Computed values

crystal; case; theory; remark; result
Al(Me-amd)Cl adsorbed on Al/Cu-terminated θ-CuAl2(101); Me-amd: N,N'-dimethylacetamidinate; optB88-vdW//rev-vdW-DF2; the same calculation in rev-vdW-DF2 missed its lab check; E_form (ref. Al(s), CH4(g), NH3(g), HCl(g), H2(g)) 0.71 eV
F on O's site in amorphous Ga-Zn oxide (Ga:Zn = 1:2); mean over sites, Fermi level at the conduction band minimum, against ½F2 and ½O2; HSE06; "a learned potential made the glass; not checked against measurements; some of its traps are shallow in r2SCAN, and may ionise in a larger cell"; charged-state formation energy (q = -1) 0.25 eV
HCO adsorbed on Mo(321) already carrying 9.0 CO adsorbates per square nanometre; simulation cell of 1.11 nm² in the surface plane; rev-vdW-DF2; "this method missed its lab check on clean surfaces; the layer rearranges into a higher form than its reference, and a lower one may exist; the layer has a lower arrangement that the search missed; the search may have missed a lower arrangement of the layer"; "E_f [CH4(g)/H2O(g)/H2(g) reference] 0.72 eV; adsorption energy penalty vs. the clean surface (positive = weaker binding) 0.54 eV"
hydrogen at an interstitial site near the junction of orthorhombic-phase HfO2(100) and amorphous Al2O3; 6.3 Å into the orthorhombic HfO2 from interface 2, bonded to 1 O at charge +1, bonded to 2 Hf at charge -1, Fermi level at the VBM of orthorhombic HfO2, against H2 molecules; r2SCAN; "one site in one model; its depth differs with its charge; not checked against measurements"; ΔHf (q = +1) -1.97 eV
atomic H adsorbed on Al-terminated γ-TiAl(110) precovered with 6.6 H per nm²; simulation cell of 1.37 nm² in the surface plane; rev-vdW-DF2; "this method missed its lab check on clean surfaces; the layer has a lower arrangement that the search missed"; "E_f [reference species: H2(g)] -0.32 eV; adsorption energy penalty vs. the clean surface (positive = weaker binding) 0.25 eV"
WF adsorbed on the silicon-terminated (112) face of tetragonal WSi2 already covered with 9.6 fluorine atoms per square nanometer; simulation cell of 1.24 nm² in the surface plane; RPBE//rev-vdW-DF2; "the same calculation in rev-vdW-DF2 missed its lab check on clean surfaces; the surface itself rearranges; may include a further rebuilding of the surface"; "formation energy relative to W(s), HF(g) and H2(g) 0.38 eV; adsorption energy penalty vs. the clean surface (positive = weaker binding) 1.21 eV"
Al(CH3)2 on Al/Ir-terminated IrAl(110) with 15.6 preadsorbed Ir atoms per nm²; simulation cell of 1.02 nm² in the surface plane; r²SCAN+rVV10//rev-vdW-DF2; "the same calculation in rev-vdW-DF2 missed its lab check on clean surfaces; an adsorbed state may be short-lived"; "formation energy relative to Al(s), CH4(g) and H2(g) -1.14 eV; adsorption energy penalty vs. the clean surface (positive = weaker binding) -0.50 eV"
an N vacancy near the interface of Si2N2O on Si(001); 0.2 Å into the Si from interface 1, at a site bonded to 3 Si, Fermi level at the VBM of Si, against N2 molecules; HISS; "one site in one model; the defect moves or rebonds away from this site; not checked against measurements"; ΔHf (q = +1) 3.35 eV
interstitial O near the interface of amorphous La2O3 on amorphous SiO2; 4.4 Å into the amorphous La2O3 from interface 1, bonded to 2 La + 1 Si at charge +2, bonded to 2 La + 1 Si at charge -2, Fermi level at the VBM of amorphous La2O3, against O2 molecules; HISS; "one site in one model; includes a wider rearrangement of the stack; the defect moves or rebonds away from this site; its depth differs with its charge; not checked against measurements"; ΔHf (q = -2) 4.20 eV
interstitial O in amorphous In-Ga-Zn oxide (In:Ga:Zn = 3:1:1); at a site where it rests at charge 0 as a peroxide ion, with O bonded to Zn at 1.97 Å, Ga at 2.04 Å, and O bonded to In at 2.09 Å, In at 2.19 Å, Fermi level at the conduction band minimum, against ½O2; r2SCAN; "a learned potential made the glass; not checked against measurements, and a related check on crystals missed; one site in one model; includes a lasting rearrangement of the glass"; charged-state formation energy (q = -2) -0.24 eV
oxygen vacancy near the Al2O3/In0.5Ga0.5As(110) interface; 4.2 Å into the amorphous Al2O3 from interface 2, the lower (110) face of In0.5Ga0.5As against Al2O3, at a site bonded to 3 Al, Fermi level at the VBM of In0.5Ga0.5As, against O2 molecules; HISS; "one site in one model; not checked against measurements"; "ΔHf (q = +1) 6.52 eV; ΔHf (q = 0) 6.96 eV"
F on O's site in amorphous Ga-Zn oxide (Ga:Zn = 5:1); at an O site originally bonded to Ga at 1.85 Å, Ga at 1.85 Å, Ga at 1.89 Å, Fermi level at the conduction band minimum, against ½F2 and ½O2; HSE06; "a learned potential made the glass; not checked against measurements; one site in one model; it settled at another place or with other bonds"; charged-state formation energy (q = +1) 0.55 eV
interstitial O in amorphous In-Ga oxide (In:Ga = 1:5); at a site where it rests at charge 0 as a peroxide ion, with O bonded to Ga at 2.00 Å, Ga at 2.02 Å, and O bonded to Ga at 1.86 Å, In at 2.52 Å, Fermi level at the conduction band minimum, against ½O2; HSE06; "a learned potential made the glass; not checked against measurements, and a related check on crystals missed; a single hole may be bound too weakly; one site in one model; includes a lasting rearrangement of the glass"; charged-state formation energy (q = -1) 0.21 eV
Ru(C6H6) adsorbed on the Al-terminated RuAl(100) surface precovered with 9.3 Al atoms/nm²; simulation cell of 1.07 nm² in the surface plane; RPBE//rev-vdW-DF2; the same calculation in rev-vdW-DF2 missed its lab check on clean surfaces; "formation energy relative to Ru(s), CH4(g) and H2(g) 6.10 eV; adsorption energy penalty vs. the clean surface (positive = weaker binding) -0.71 eV"
CH2CCHC* on Ir(100); -; r²SCAN+rVV10//rev-vdW-DF2; the same calculation in rev-vdW-DF2 missed its lab check; formation energy w.r.t. CH4(g) + H2(g) 3.78 eV
Zr(CH2)(CH3)* on Al-terminated D0₂₃ (tI16) ZrAl3(110); -; RPBE//rev-vdW-DF2; the same calculation in rev-vdW-DF2 missed its lab check; formation energy relative to Zr(s), CH4(g) and H2(g) 1.22 eV
oxygen vacancy near the a-HfO2/a-In2O3 interface; a-In2O3, 5.0 Å from interface 1, 4-In-bonded site, EF at a-In2O3 VBM, chemical potential from the O2 molecule; HSE06; "one site in one model; the defect moves or rebonds away from this site; not converged with the cell's size; a lower structure may be missing; not checked against measurements"; ΔHf (q = +2) -3.39 eV
SiHCl2 adsorbed on Co/Si-terminated CoSi(100) precovered with 1.3 iPr-amd per nm²; 1.56 nm² cell, iPr-amd: N,N'-diisopropylacetamidinate; rev-vdW-DF2; this method missed its lab check on clean surfaces; E_f [HCl(g)/SiH4(g)/H2(g) reference] -3.36 eV
CH3CHOH adsorbed on Rh(111) already carrying 9.9 F adatoms per square nanometre; simulation cell of 1.01 nm² in the surface plane; r²SCAN+rVV10//rev-vdW-DF2; "the same calculation in rev-vdW-DF2 missed its lab check on clean surfaces; includes a transfer of charge that depends on the cell, and is probably overstated; the slab's lower magnetic state isn't used"; E_f [CH4(g)/H2O(g)/H2(g) reference] 0.22 eV
AlH(dmap) adsorbed on Ni(111); dmap: 1-dimethylamino-2-propoxide; RPBE//rev-vdW-DF2; "the same calculation in rev-vdW-DF2 missed its lab check; some starts fell apart, so it may be short-lived"; E_form (ref. Al(s), CH4(g), H2O(g), NH3(g), H2(g)) 5.29 eV
O monovacancy near the interface of HfO2-capped, In-terminated InP(001); 2.1 Å into the amorphous HfO2 from interface 1, the upper cation-terminated (001) face of InP against HfO2, at a site bonded to 3 Hf, Fermi level at the VBM of InP, against O2 molecules; HISS; "one site in one model; includes a wider rearrangement of the stack; the carrier is trapped on other atoms nearby; not converged with the cell's size; not checked against measurements"; ΔHf (q = 0) 4.23 eV
CHCHCHC adsorbed on η2-CuAl(001) terminated by Al and Cu (axes b < c < a); -; RPBE//rev-vdW-DF2; the same calculation in rev-vdW-DF2 missed its lab check; formation energy w.r.t. CH4(g) + H2(g) 6.23 eV
H interstitial close to the Ge(001)/GeO2 interface; 1.9 Å into amorphous GeO2 from interface 2, bonded to 1 O at charge +1 and to 1 Ge at charge -1, EF at the Ge VBM, H2 molecule reference; HSE06; "one site in one model; its rebonding leaves an atom further out short of a bond; not checked against measurements"; ΔHf (q = -1) 1.26 eV
oxygen vacancy (V_O) in the vicinity of the SiO2/Si(110) interface; depth 0.7 Å in a-SiO2 from interface 1, site with 2 Si bonds, Fermi level at the Si valence-band maximum, referenced to O2 molecules; HSE06; "one site in one model; not checked against measurements"; ΔHf (q = 0) 4.95 eV